Computed values

- Bi4O11Ta2 (P-1): HSE06 optical permittivity ε_opt 5.20, lowest zone-center optical phonon frequency 43 cm^-1, highest zone-centre phonon wavenumber with the longitudinal-optical (LO) correction 917 cm^-1
- olivine-type CaGaO4Y: HSE06 optical permittivity ε_opt 3.25, lowest zone-center optical phonon frequency 84 cm^-1, highest zone-centre phonon wavenumber with the longitudinal-optical (LO) correction 744 cm^-1
- zircon-type thorium germanate: HSE06 optical permittivity ε_opt 3.54, lowest zone-center optical phonon frequency 111 cm^-1, highest zone-centre phonon wavenumber with the longitudinal-optical (LO) correction 843 cm^-1
- Mg4Te3S (Pmm2): r2SCAN optical permittivity ε_opt 4.78
- pyrochlore lutetium stannate: r2SCAN optical permittivity ε_opt 4.06, lowest zone-center optical phonon frequency 52 cm^-1, highest zone-centre phonon wavenumber with the longitudinal-optical (LO) correction 764 cm^-1
- GeO4Si (P3_121): r2SCAN optical permittivity ε_opt 2.65, lowest zone-center optical phonon frequency 59 cm^-1, highest zone-centre phonon wavenumber with the longitudinal-optical (LO) correction 1119 cm^-1
- Ba3O9TiWZn (P6_3mc): HSE06 optical permittivity ε_opt 4.11, lowest zone-center optical phonon frequency 43 cm^-1, highest zone-centre phonon wavenumber with the longitudinal-optical (LO) correction 851 cm^-1
- BiO4Sm (C2/c): r2SCAN optical permittivity ε_opt 5.30, lowest zone-center optical phonon frequency 95 cm^-1, highest zone-centre phonon wavenumber with the longitudinal-optical (LO) correction 645 cm^-1
- Ba6Ga4O15Sc2 (Cc): r2SCAN optical permittivity ε_opt 3.91, lowest zone-center optical phonon frequency 31 cm^-1, highest zone-centre phonon wavenumber with the longitudinal-optical (LO) correction 728 cm^-1
- wolframite-type GaTaO4 (P2/c): HSE06 optical permittivity ε_opt 4.35, lowest zone-center optical phonon frequency 117 cm^-1, highest zone-centre phonon wavenumber with the longitudinal-optical (LO) correction 851 cm^-1
- O9Sb2Si3 (P6_3/m): r2SCAN optical permittivity ε_opt 3.21
- Sm2Ti2O7 (Fd-3m): PBEsol optical permittivity ε_opt 6.09, lowest zone-center optical phonon frequency -40 cm^-1, highest zone-centre phonon wavenumber with the longitudinal-optical (LO) correction 746 cm^-1
- cubic spinel zinc indate: r2SCAN optical permittivity ε_opt 4.22, lowest zone-center optical phonon frequency 80 cm^-1, highest zone-centre phonon wavenumber with the longitudinal-optical (LO) correction 595 cm^-1
- Ag2O11Ta4 (R-3c): HSE06 optical permittivity ε_opt 4.99, lowest zone-center optical phonon frequency 44 cm^-1, highest zone-centre phonon wavenumber with the longitudinal-optical (LO) correction 896 cm^-1
- Ba8Bi8CaIn8O48Sr7 (P1): B3LYP optical permittivity ε_opt 4.77
- BO3Tl (R-3c): HSE06 optical permittivity ε_opt 4.00, lowest zone-center optical phonon frequency 104 cm^-1, highest zone-centre phonon wavenumber with the longitudinal-optical (LO) correction 1371 cm^-1